Calculations on the recoil ejection of H from the surface of OH/H co-terminated Ge(100)-(2×1), one of each per dimer, OH aligned on one side of the row (H atom 0.66 Å below the topmost atom, with 1 H-Ge bond to the surface, recoil along the outward surface normal, 1.28 nm² cell, 0 K) with r2SCAN molecular dynamics (remark: this method missed its lab check on differences between elements' cohesive energies; from the kinematics of one elastic head-on hit from behind, so not a sputtering threshold) yield an incident He ion energy Ei at which T_max reaches the recoil threshold of 5.01 eV, an incident Ne ion energy Ei at which T_max reaches the recoil threshold of 17.8 eV, an incident Ar ion energy Ei at which T_max reaches the recoil threshold of 33.5 eV, an incident Kr ion energy Ei at which T_max reaches the recoil threshold of 68.6 eV, an incident Xe ion energy Ei at which T_max reaches the recoil threshold of 106 eV and a minimum incident electron energy to transfer the threshold recoil energy of 1.48 keV.

Calculations on a N–Zr defect pair (NO–ZrSi) in quartz (SiO₂) [#154] (charge +1, atom: N with 1 O at 1.47 Å, 1 Si at 1.72 Å and 1 Zr at 2.06 Å, part of the defect) with HSE06 ΔSCF on r2SCAN geometries (remark: such values missed their lab check) yield a N 1s XPS chemical shift vs. N on the O site (q = -1) of 5.35 eV.

Calculations on gaseous SnF4(CO) (name: carbonyltetrafluorotin) with binary-encounter-Bethe (BEB) theory on Hartree-Fock orbitals with an ωB97M-V threshold (remark: this method missed its lab check) yield a maximum total EI cross section of 8.66 Å².

Calculations on an O atom (bonded to 3 Ga; 2.56 Å from the defect) at an O vacancy holding one H (charge +1; as H on metal; the missing O was bonded to 1 In, 1 Ga and 1 Zn; nearest metals Ga at 2.1 Å, Zn at 2.1 Å, In at 2.7 Å, Ga at 2.7 Å and Zn at 3.1 Å) in amorphous In-Ga-Zn-O (In:Ga:Zn = 1:4:1) with r2SCAN meta-GGA (remark: such values missed their lab check; a learned potential made the glass) yield a C_Q (e²qQ/h) of ¹⁷O of 4.11 MHz and a quadrupolar asymmetry of 0.72.

Calculations on CH2 adsorbed on Si-terminated NiSi2(111) precovered with 3.5 CH3 per nm² (1.15 nm² cell) with r2SCAN+rVV10//rev-vdW-DF2 (remark: the same calculation in rev-vdW-DF2 missed its lab check on clean surfaces) yield an E_form using CH₄ gas and H₂ gas as references of 1.12 eV and a change in adsorption energy relative to the clean surface (positive = weaker binding) of -0.01 eV.

Calculations on an ordered monolayer of the thiol C11H24OS (R-SH → RS* + ½ H2, R = 11-hydroxyundecyl) on clean Al(111) (packing density 4.84 molecules/nm², 1 per supercell) with optB88-vdW on rev-vdW-DF2 geometries (remark: not checked against measurements; noisy by about 0.05 eV) yield a work function of the surface without the monolayer of 4.26 eV.

Calculations on Mo at the Cu(111)/TaN(0001) coincidence interface with N-terminated WC-type TaN (solute at its lowest-energy site, one per 0.66 nm², with TaN strained -0.6% and -0.6% to fit a 4:3 surface-cell match at 30° rotation) with r2SCAN meta-GGA (remark: an idealized interface, with no sites tried inside the TaN; the two sides sheared, so it depends on the coverage) yield a shortest Mo-N distance from the solute of 1.95 Å, a shortest Mo-Cu distance from the solute of 2.58 Å, a Bader charge of the Mo solute of 1.38 e, a local magnetic moment of the Mo solute from Hirshfeld analysis of 0.00 μB and a V_Vor(Mo solute) of 11.1 Å^3.

Calculations on a C atom (in C2H5; bonded to 2 H and C, and to Si of the surface) of reacted AlEt3 (split into C4H10AlCl (with Cl from the slab, with no bond to the surface) and C2H5 (on Si)) on Si0.5Ge0.5(100)-(2×1), with one Cl on each dimer atom (coverage 0.82 per nm²) with PBEsol ΔSCF on r2SCAN+rVV10 geometries (remark: not checked against measurements; one random arrangement of the alloy; other products may be lower) yield a C 1s binding energy shift relative to C bonded to 2 H, C and Al in gas-phase triethylaluminum of -0.18 eV.

With DD-PBE0 on HSE06 geometries, we obtain for a F–Y defect pair (FO–YHf) in ordered Hf₀.₅Zr₀.₅O₂ [#7] (polar orthorhombic, layer-by-layer Hf/Zr ordering on (001), defect charge -1, total spin 1/2, O site (nearest neighbors: 1 Hf + 2 Zr, avg. 2.11 Å), defect point group ≈ C1) (remark: this charge is never the stable one) a net unpaired spin on all fluorine atoms combined of 0.01 electrons, a net unpaired spin on all hafnium atoms combined of 0.13 electrons, a net unpaired spin on all oxygen atoms combined of 0.30 electrons, a net unpaired spin on all yttrium atoms combined of 0.00 electrons and a net unpaired spin on all zirconium atoms combined of 0.55 electrons.

With HSE06 on r2SCAN geometries, we obtain for a Ga atom (bonded to 5 O; 3.97 Å from the defect) at interstitial H (charge +1; as a hydroxyl; nearest metals Ga at 2.4 Å, Ga at 2.4 Å, Zn at 2.6 Å, Zn at 2.7 Å and In at 2.8 Å) in amorphous In-Ga-Zn-O (In:Ga:Zn = 1:2:1) (remark: such values missed their lab check; a learned potential made the glass) a C_Q(⁷¹Ga) of 17.0 MHz.

Calculations on a Mg–O defect pair (MgC–OC) in diamond (C) (charge +1, spin 3/2, about Cs symmetry, nucleus: C with 3 C at 1.47 to 1.51 Å and 1 Mg at 1.87 Å, 3.27 Å from the atom with the most spin, mean of 2 alike) with HSE06 hybrid DFT (remark: the ground state is unsure) yield an isotropic ¹³C hyperfine coupling constant of 23.1 MHz, an axial component b of the carbon-13 hyperfine tensor (A∥ = a + 2b) of 18.7 MHz, an atomic spin population (Voronoi partitioning) of 0.453 electrons, a local s-channel spin population (PAW-sphere projection) of 0.020 electrons and a local p-channel spin population (PAW-sphere projection) of 0.301 electrons.

Calculations on the gas-phase dissociative ionization e⁻ + GaMe3(thf) → GaMe2(thf)⁺ + CH3 + 2 e⁻ (thf: tetrahydrofuran) with PBE0-D3(BJ)//ωB97X-D3(BJ) (remark: not checked against measurements) yield a 0 K thermochemical threshold energy of 7.88 eV.

With ωB97M-V/SMD//B3LYP-D4 with 12 explicit outer waters and a learned potential's vibrations, we obtain for the aqueous conversion of [Fe(C2H4NO2)3] (octahedral, sextet, ligand bound by 3 amine N and 3 carboxyl O) to [Fe(C2H4NO2)3] (octahedral, doublet, ligand bound by 3 amine N and 3 carboxyl O) (ligand, in any protonation state: glycinate) (remark: not checked against measurements; unsure by about 10 kJ/mol) a standard-state Gibbs free energy change (25 °C) of 5.0 kJ mol⁻¹.

With TASK, we obtain for H interstitial near the amorphous ZrO₂/amorphous Al₂O₃ interface (site in a-Al₂O₃ at 0.3 Å from interface no. 2, bound to 1 O in the +1 state and to 2 Zr in the -1 state) (remark: one site in one model; a metastable level in HSE06; the H stays a proton, with its electrons on the stack's own atoms; the same calculation in HSE06 missed its lab check) an Et − Ev (0/-1), a-ZrO₂ of 1.70 eV.

Calculations on a free-standing HfO₂ slab (parent phase: polar orthorhombic Pca21, orientation: (101), cation layers: 8) (polar along c, added Cl⁻/H⁺ ion pairs at 1 per 36 Å² cell, anion on the positive face and cation on the negative) with PBEsol on r2SCAN+rVV10 geometries (remark: not checked against measurements; the bare film is only metastable) yield a formation energy per pair of surface charges from the clean film and HCl (negative when energetically favoured) of -3.616 eV.

With G0W0@ωB97X-D3(BJ)//ωB97X-D3(BJ), we obtain for gaseous AsPhCl2 (name: dichloro(phenyl)arsine) (remark: not checked against measurements) a binding energy of occupied level 16, counted from the highest, with levels of like energy grouped of 20.1 eV, a binding energy of occupied level 17, counted from the highest, with levels of like energy grouped of 20.4 eV, a binding energy of occupied level 18, counted from the highest, with levels of like energy grouped of 24.0 eV, a binding energy of occupied level 19, counted from the highest, with levels of like energy grouped of 24.7 eV, a binding energy of occupied level 20, counted from the highest, with levels of like energy grouped of 25.9 eV and a binding energy of occupied level 21, counted from the highest, with levels of like energy grouped of 26.9 eV.

Calculations on Re on Al's site in wurtzite AlN [P63mc] (charge -1, spin 5/2, about C3v symmetry, nucleus: Al with 4 N at 1.89 Å, 5.14 Å from the atom with the most spin) with PBEsol on HSE06 geometries (remark: the isotropic part lacks core polarization) yield an a_iso(²⁷Al) of 2.97 MHz and a ²⁷Al anisotropic hyperfine constant b (A∥ = a + 2b) of 0.29 MHz.

Calculations on an Al–Al defect pair (AlY–AlY) in cubic Y₂O₃ (charge -1, spin 1/2, on the Y site with 6 O at a mean 2.28 Å and the Y site with 6 O at a mean 2.28 Å, about C1 symmetry, nucleus: Y with 6 O at 2.23 to 2.39 Å, 3.76 Å from the atom with the most spin) with DD-PBE0 on HSE06 geometries yield an atomic spin population (Voronoi partitioning) of 0.181 electrons.

Calculations on the reaction SiCl4(g) → SiCl3* + Cl* (dissociative adsorption) at the two atoms of one dimer (bare Si and bare Si) on otherwise H-covered 3C-SiC(001)-2×1 (1.52 nm² cell) with rev-vdW-DF2//r2SCAN+rVV10 (remark: not checked against measurements) yield a ΔE_ads before reaction (negative if bound) of -0.40 eV and an E_rxn (product vs. separated reactants) of -2.63 eV.

Calculations on a Zn–H defect pair (Zn_Ga–Hᵢ) in CuAu-I ordered In₀.₅Ga₀.₅As (In and Ga in alternate (001) planes (the real alloy is mostly random), charge 0, atom: Zn with 3 As at 2.39 to 2.42 Å, part of the defect) with r2SCAN meta-GGA yield a net Bader charge on Zn in the ground state of 0.56 e.

With PBEsol on r2SCAN geometries, we obtain for interstitial Fe in Mo2C [Pbcn] an atomic magnetic moment of iron of 0 μB.

Calculations on the reaction Zn-O + H2 → Zn-H + H-O of one molecule with one Zn-O bond in amorphous phase of ZnSnO₃ (for cleavage of an individual 2.07 Å Zn–O bond chosen for a low-lying transition state, target Zn bearing 4 O, departing O shared by 3 Zn and 1 Sn at 97°, 111° and 125° to that bond) with r2SCAN+rVV10 (remark: not checked against measurements; a learned potential made the glass; other bonds change too; the search is unsure in glasses with a metal; includes a lasting rearrangement of the glass) yield a relative energy ΔE of the reactant complex (free gas + empty glass = 0) of 0.42 eV.

Calculations on Al(CH₃)₃* → Al(CH₃)₂* + CH₃* on F-precovered, Al-terminated Al₃Ti(110) (15.0 F/nm²) (lateral cell area: 1.4 nm²) with harmonic transition-state theory on RPBE//rev-vdW-DF2 (remark: the surface itself rearranges; the layer has a lower arrangement that the search missed; the saddle has no imaginary mode on a rigid slab; may include a further rebuilding of the surface; the saddle is mainly another motion than the bond's breaking) yield a log10 of the forward rate constant in s⁻¹ at 200 °C of 0.6, a log10 of the forward rate constant in s⁻¹ at 300 °C of 2.5 and a log10 of the forward rate constant in s⁻¹ at 400 °C of 3.8.

With r2SCAN meta-GGA, we obtain for an O atom (bonded to 3 In and 1 Zn; 3.02 Å from the defect) at an O vacancy (charge +2; the missing O was bonded to 3 In and 1 Zn; nearest metals In at 2.3 Å, In at 2.5 Å, In at 2.6 Å, In at 2.8 Å and Zn at 2.9 Å) in amorphous In-Zn oxide (In:Zn = 2:1) (remark: not checked against measurements; a learned potential made the glass; includes a lasting rearrangement of the glass; without the cell's charged background, about 0.2 eV higher per unit of positive charge; with the core hole its sign may differ) an initial-state O 1s core-level binding energy shift relative to the O average in the defect-free film of 0.37 eV and a ΔEB(O 1s, initial state) with respect to the same site in the defect-free cell of -0.29 eV.

With BEEF-vdW on rev-vdW-DF2 geometries, we obtain for an ordered monolayer of the sulfonic acid C8H18O3S (R-SO3H → RSO3* + ½ H2, R = octyl) on clean Ir(111) (packing density 3.93 molecules/nm², 1 per supercell) (remark: this kind of calculation missed its lab check; such changes were mostly too negative) a ΔΦ of -0.21 eV.

With r2SCAN on r2SCAN+rVV10 geometries, we obtain for a C atom (in CH3; bonded to 3 H, and to 3 Cu of the surface) of the adsorbed product of the step InMe3 → InMe2* + Me* on clean Cu(111) (surface concentration Γ = 1.14 nm⁻²) (remark: the product may have lower forms) a C Bader charge (ground state) of -0.47 e, a final-state Bader charge of C, including the core-hole charge of -1.20 e and an increase in the adsorbate's Bader electron population with the core hole (an overestimate of the charge transfer) of 0.67.

With HSE06 + one-dimensional multiphonon theory, we obtain for Cu on Al's site in alpha-Al2O3 [R-3c] (net spin 2 μB at charge 0 and 1 μB at charge -1) (remark: other routes probably dominate; such values missed their lab check badly, and real capture can be far faster) a hole trapping cross-section at 300 K, direct multiphonon mechanism, trap charge -1 before capture of 1.8e-20 cm², a hole trapping cross-section at 150 K, direct multiphonon mechanism, trap charge -1 before capture of 2e-20 cm², a hole trapping cross-section at 450 K, direct multiphonon mechanism, trap charge -1 before capture of 2.9e-20 cm², a direct multiphonon hole capture coefficient at 300 K for the defect in charge state -1 of 1.4e-13 cm³/s and an Ea of the hole-capture cross-section σp(T) around 300 K (initial charge state q = -1) of 0.02 eV.

With RPBE on r2SCAN geometries, we obtain for Na impurity in Mo₃Si (molybdenum silicide) [#223] (Δμi ≤ 0 and vacancy E_f ≥ 0 as the only bounds on the rich limits, no limits from other compounds) (remark: the same calculation in r2SCAN missed its lab check) an activation energy for Mo-vacancy-mediated diffusion at equilibrium under Mo-rich conditions, referenced to the most stable site of 4.29 eV and an equilibrium activation energy for diffusion by the Mo vacancy mechanism, relative to its most stable site (Si-rich limit) of 3.88 eV.

With r2SCAN meta-GGA, we obtain for a N–vacancy defect pair (NO–VO) in sinoite (Si₂N₂O) (most stable geometry for each charge state) (remark: not checked against measurements) a lowest principal value of the force dipole tensor at defect charge q = +1, Fermi level at the top of the valence band (positive when it dilates the crystal) of 4.9 eV, an intermediate principal double-force moment of the defect (elastic dipole, positive = expansive), charge +1, Fermi level at the top of the valence band of 6.5 eV and a most positive principal value of the elastic dipole tensor for charge state +1, Fermi level pinned at the VBM (positive for an expansive defect) of 8.3 eV.

Calculations on the first intermediate in the aqueous cleavage of the Si-O bond of Si(OSiH3)(OH)F-OSiH3 (a cluster model of SiO2) by F⁻ with NH4⁺ (3 further explicit waters, etchant at 1 mol/L, its parts already together, associative path; at this point: adduct) with B3LYP-D4/C-PCM yield an interatomic distance r(Si-O) for the bond to the departing group of 1.676 Å.

Calculations on SiMe3(NHSiMe3) adsorbed on GaN(0001), with OH on three in four of the top Ga atoms and H2O on the rest (molecular adsorption, coverage 0.95 nm⁻²) with r2SCAN+rVV10 (remark: the slab has an unscreened polarization field; the surface is metastable, as it has a lower form) yield a net atoms-in-molecules (Bader) charge on the adsorbate of 0.01 e and a vacuum level shift upon adsorption of 0.12 eV.

Calculations on substitutional Sb on the Ti site in amorphous TiSi (site-averaged) with RPBE on r2SCAN geometries (remark: not checked against measurements; a learned potential made the glass; only 2 sites gave a value; sites were chosen for an easy hop of the host's atom) yield an activation barrier for a jump into an adjacent vacant Ti site of 0.43 eV.